DFT results

With HSE03, we obtain for bismuth substituting for tellurium (BiTe) (site 1 of 3) in ordered Mg<sub>0.5</sub>Cd<sub>0.5</sub>Se<sub>0.25</sub>Te<sub>0.75</sub> (space group R3m) (1 in 12) (remark: doubtful: a missing or small moment may come from starting with too little spin, or none) a total magnetic moment per cell of 0.000 μB and a largest single-site spin moment (m<sub>max</sub>) of 0.000 μB. With DFT-LDA, we obtain for cadmium substituting for indium (CdIn) in H<sub>2</sub>InAsO<sub>5</sub> (space group P-1) (1 in 4) a total magnetic moment per cell of 1 μB and a largest single-site spin moment (m<sub>max</sub>) of 0.478 μB. With DFT (PBEsol), we obtain for Fe substituting for Mn in Mn2Cr3GaS8 (space group R-3m) (1 in 4) (remark: doubtful: the moment doesn't fit the electron count, so bands are partly filled on this k-mesh) a total magnetic moment per cell of 0.843 μB and a largest single-site spin moment (m<sub>max</sub>) of 3.851 μB. With DFT (PBEsol), we obtain for neutral uranium on the cadmium site (UCd) in beta-CdUO<sub>4</sub> (24-atom cell) a total magnetic moment per cell of 4 μB. Calculations on neutral iron on the lanthanum site (FeLa) in lanthanum orthoferrite (space group Imma) (40-atom cell) with HSE12 yield a total magnetic moment per cell of 45 μB and a largest single-site spin moment (m<sub>max</sub>) of 4.230 μB. Calculations on antimony substituting for zinc (SbZn) (site 3 of 3) in Zn<sub>3</sub>HgMg<sub>2</sub>S<sub>6</sub> (space group Cm) (1 in 9) with DFT (PBEsol) yield a total magnetic moment per cell of 0.926 μB and a largest single-site spin moment (m<sub>max</sub>) of 0.280 μB. With r²SCAN+rVV10, we obtain for Ga substituting for V (site 3 of 3) in V3SnO8 (space group P1) (1 in 9) a total magnetic moment per cell of 7 μB and a largest single-site spin moment (m<sub>max</sub>) of 0.946 μB. With DFT (PBEsol), we obtain for indium substituting for manganese (InMn) in cubic thallium manganese trichloride (1 in 6) a total magnetic moment per cell of 4 μB and a largest single-site spin moment (m<sub>max</sub>) of 4.271 μB. With DFT-LDA, we obtain for cadmium substituting for thallium (CdTl) in TlO<sub>4</sub>Br (space group Pnma) (1 in 4) (remark: doubtful) a total magnetic moment per cell of 0.333 μB and a largest single-site spin moment (m<sub>max</sub>) of 0.046 μB. With DFT-LDA, we obtain for a neutral aluminum-site vacancy (VAl) in ordered In<sub>0.5</sub>Al<sub>0.5</sub>S (space group Pnma) (32-atom cell) (remark: doubtful) a total magnetic moment per cell of 0.000 μB and a largest single-site spin moment (m<sub>max</sub>) of 0.000 μB. With DFT (PBEsol), we obtain for a neutral indium-site vacancy (VIn) (site 3 of 3) in ordered In<sub>0.5</sub>Al<sub>0.5</sub>P (space group Pmm2) (24-atom cell) (remark: doubtful: the moment doesn't fit the electron count, so bands are partly filled on this k-mesh) a total magnetic moment per cell of 1.476 μB and a largest single-site spin moment (m<sub>max</sub>) of 0.186 μB. Calculations on ruthenium substituting for cobalt (RuCo) in Pd<sub>2</sub>Pt<sub>9</sub>Co (space group P4/mmm) (1 in 4) with DFT (PBEsol) (remark: not the ground state; doubtful) yield a total magnetic moment per cell of 11.11 μB. Calculations on a neutral germanium-site vacancy (VGe) in Cs<sub>2</sub>GeI<sub>4</sub> (space group I4/mmm) (35-atom cell) with r2SCAN meta-GGA (remark: doubtful: the moment doesn't fit the electron count, so bands are partly filled on this k-mesh) yield a total magnetic moment per cell of 1.485 μB and a largest single-site spin moment (m<sub>max</sub>) of 0.098 μB. Calculations on a neutral fluorine-site vacancy (VF) in potassium hexafluoronickelate (space group Fm-3m) (36-atom cell) with mTASK yield a total magnetic moment per cell of 1 μB and a largest single-site spin moment (m<sub>max</sub>) of 0.902 μB. With r2SCAN meta-GGA, we obtain for aluminum substituting for indium (AlIn) in D019 InNi<sub>3</sub> (1 in 6) (remark: doubtful) a total magnetic moment per cell of 4.644 μB. Calculations on P substituting for S in Ag2Cu2TiS4 (space group I-42m) (1 in 16) with r2SCAN meta-GGA yield a total magnetic moment per cell of 1 μB and a largest single-site spin moment (m<sub>max</sub>) of 0.149 μB. Calculations on molybdenum substituting for indium (MoIn) in chalcopyrite silver indium ditelluride (1 in 8) with DFT (PBEsol) yield a total magnetic moment per cell of 1.074 μB and a largest single-site spin moment (m<sub>max</sub>) of 0.735 μB. Calculations on Hf substituting for Cd in CdAs2 (space group I4122) (1 in 8) with DFT (PBEsol) (remark: doubtful) yield a total magnetic moment per cell of 0.145 μB and a largest single-site spin moment (m<sub>max</sub>) of 0.042 μB. Calculations on silicon substituting for nitrogen (SiN) (3-fold site) in SrN<sub>6</sub> (space group Fddd) (1 in 36) with DFT (PBEsol) yield a total magnetic moment per cell of 1 μB and a largest single-site spin moment (m<sub>max</sub>) of 0.186 μB. With TASK, we obtain for a neutral fluorine-site vacancy (VF) in sodium hydrogen fluoride (space group Pnnm) (32-atom cell) a total magnetic moment per cell of 1 μB and a largest single-site spin moment (m<sub>max</sub>) of 0.120 μB. Calculations on beryllium substituting for selenium (BeSe) (site 1 of 2) in gamma-indium(II) selenide (space group R3m) (1 in 14) with rVV10 (remark: doubtful: the moment doesn't fit the electron count, so bands are partly filled on this k-mesh) yield a total magnetic moment per cell of 1.798 μB and a largest single-site spin moment (m<sub>max</sub>) of 0.313 μB. Calculations on sulfur substituting for iodine (SI) in a sheet of MnCa<sub>2</sub>I<sub>6</sub> (1 in 24) with vdW-DF-C09 yield a total magnetic moment per cell of 19 μB and a largest single-site spin moment (m<sub>max</sub>) of 4.607 μB. Calculations on carbon substituting for oxygen (CO) (site 1 of 2) in scandium orthoaluminate perovskite (8.33% C) with r²SCAN+D3(BJ)-ATM yield a total magnetic moment per cell of 2 μB and a largest single-site spin moment (m<sub>max</sub>) of 1.060 μB. Calculations on a neutral Ga vacancy (site 1 of 3) in Cu4Ga3AlO8 (space group P2/m) (32-atom cell) with r2SCAN meta-GGA yield a total magnetic moment per cell of 3 μB and a largest single-site spin moment (m<sub>max</sub>) of 0.231 μB. Calculations on oxygen substituting for fluorine (OF) (site 1 of 2) in CoNaF<sub>3</sub> (space group Cmcm) (1 in 18) with r2SCAN meta-GGA yield a total magnetic moment per cell of 19 μB and a largest single-site spin moment (m<sub>max</sub>) of 2.805 μB. With vdW-DF2, we obtain for rhenium substituting for tantalum (ReTa) in beta-trilithium tantalate (1 in 4) a total magnetic moment per cell of 1.999 μB and a largest single-site spin moment (m<sub>max</sub>) of 1.468 μB. Calculations on a neutral zinc-site vacancy (VZn) in zinc metatitanate (space group P-1) (30-atom cell) with DFT (PBEsol) yield a total magnetic moment per cell of 2 μB and a largest single-site spin moment (m<sub>max</sub>) of 0.305 μB. With r2SCAN meta-GGA, we obtain for tungsten substituting for silicon (WSi) (site 4 of 8) in 24R-carborundum (12.5% W) (remark: doubtful) a total magnetic moment per cell of 0.321 μB and a largest single-site spin moment (m<sub>max</sub>) of 0.124 μB. Calculations on vanadium substituting for germanium in GeCu<sub>2</sub>O<sub>4</sub> (space group C2/c) (1 in 4) with HSE06 hybrid DFT (remark: doubtful) yield a total magnetic moment per cell of 0.002 μB and a largest single-site spin moment (m<sub>max</sub>) of 0.715 μB. Calculations on bromine substituting for oxygen (BrO) in spinel dimagnesium silicate (1 in 32) with r²SCAN+rVV10 yield a total magnetic moment per cell of 1 μB and a largest single-site spin moment (m<sub>max</sub>) of 0.122 μB. Calculations on Fe substituting for Ti in 1T-TiS2 (space group P-3m1) (1 in 9) with r²SCAN+rVV10 (remark: doubtful: the moment doesn't fit the electron count, so bands are partly filled on this k-mesh) yield a total magnetic moment per cell of 4.246 μB and a largest single-site spin moment (m<sub>max</sub>) of 3.457 μB. Calculations on bismuth substituting for manganese (BiMn) in quadruple perovskite Mn<sub>4</sub>Cu<sub>3</sub>CaO<sub>12</sub> (space group Im-3) (1 in 8) with r2SCAN meta-GGA (remark: doubtful: the moment doesn't fit the electron count, so bands are partly filled on this k-mesh) yield a total magnetic moment per cell of 27.87 μB and a largest single-site spin moment (m<sub>max</sub>) of 2.948 μB.